Within PBEsol, SnSi₂Ge₃ (P3m1) is found to have a single-crystal elastic constant C44 of 40.62 GPa.

A neutral Y vacancy in YC6 (P63/mmc) (42-atom cell) was studied in r2SCAN, where its density of states N(E) averaged over approximately E_F ± 0.4 eV equals 0.195 states/eV per atom.

CsCl-type MgSc was studied in r2SCAN, where its density of states N(E) averaged over approximately E_F ± 0.4 eV equals 1.003 states/eV per atom.

Within r2SCAN, the (112̄0) facet of hexagonal Li₃P (4.2 Å thick film) is found to have an IP of 3.19 eV.

The (112̄0) facet of GaAl₂PAs₂ (P3m1) (7.9 Å thick film) was studied in PBE+D3(BJ), where its calculated electronic band gap equals 1.12 eV.

Within PBE, the (110) surface of TiCo2Hg (Fm-3m) (4.3 Å film) is found to have a surface energy of 1.40 J/m2.

The (112̄0) facet of BaSrO₂ (R3̄m) (5.7 Å thick film) was studied in PET-OMat-S+D3(BJ) (machine-learned potential), where its surface energy equals 1.28 J/m2.

In experiments on TiO2 (tetragonal), the density is 4.25 g/cm³ (theoretical (fully dense)). Within PBEsol, TiO₂ (P6₂22) is found to have an a of 5.706 angstrom, a cell parameter along the c axis of 6.267 angstrom, a density ρ of 2.252 g/cc, a mean nearest-neighbour distance of 1.806 angstrom and a smallest interatomic separation of 1.806 angstrom.

A neutral Ir-on-Nb antisite in Ta2NbIr (Fm-3m) (32-atom cell, from the pure elements) was studied in PBEsol, where its energy of formation equals 0.44 eV.

K2ReICl5 (I4mm) was studied in RPBE (remark: doubtful), where its orientationally averaged effective hole mass (harmonic average) equals 1.881 m0.

When SiO2 (amorphous) is measured, the ionisation energy is 9.4 eV. The (0001) facet of alpha-quartz SiO₂ (P3₂21) (7.3 Å thick film) was studied in PBE+D3(BJ), where its IP equals 8.55 eV.

The (010) facet of GaNbO₄ (Cmmm) (6.7 Å thick film) was studied in PBEsol, where its electron affinity χ equals 4.37 eV.

Zn₃SiSe (P3m1) was studied in MACE-MPA-0 (machine-learned potential) (remark: doubtful: it includes the strain energy of another functional's geometry), where its formation enthalpy equals 0.01 eV/atom.

The (11-20) surface of Cd2SSe (P3m1) (4.3 Å film) was studied in PBE, where its calculated electronic band gap equals 2.24 eV.

Within revTPSS, YCoGa5 (P4/mmm) is found to have a density of states N(E) averaged over approximately E_F ± 0.4 eV of 0.344 states/eV per atom.

VNbO₄ (I4̄m2) was studied in MACE-MPA-0 (machine-learned potential), where its mean atomic volume equals 12.9 Å^3/atom.

Within HSE06@PBE, Ga₃PAs₂ (P3m1) is found to have a calculated width of the largest electronic gap close to E_F of 1.614 eV and a calculated gap between the highest occupied and lowest unoccupied levels of 1.614 eV.

A neutral W vacancy (next to 3 S and 3 Se) in W2SSe3 (P3m1) (24-atom cell, from the pure elements) was studied in PBE (remark: doubtful: it includes the strain energy of another functional's geometry), where its energy of formation equals 5.02 eV.

Within r2SCAN, the (112̄0) facet of HfZrTiN₃ (P3m1) (4.7 Å thick film) is found to have a work function of 3.14 eV.

La₄HfZr₃O₁₄ (R3̄m) was studied in PBEsol (remark: doubtful: it includes the strain energy of another functional's geometry), where its formation enthalpy equals -3.63 eV/atom.

The Sb_Ti defect in ilmenite MgTiO₃ (site fraction 1/8) was studied in HSE06, where its net μ_spin per cell equals 1 μ_B and its largest local magnetic moment (spin contribution) equals 0.229 μ_B.

Within WC, the V_B⁰ defect in orthorhombic OsB₂ (Pmmn) (24-atom cell, B-rich growth conditions) (remark: doubtful: it includes the strain energy of another functional's geometry) is found to have an energy of formation of 1.14 eV.

AlInGa₂O₆ (R3) was studied in HSE06+D3(BJ), where its calculated width of the largest electronic gap close to E_F equals 4.462 eV and its calculated gap between the highest occupied and lowest unoccupied levels equals 4.462 eV.

Within r2SCAN, HfMoCN (P3m1) is found to have a density of states N(E) averaged over approximately E_F ± 0.2 eV of 0.362 states/eV per atom and an average band velocity magnitude at E_F of 3.556 10⁵ m/s.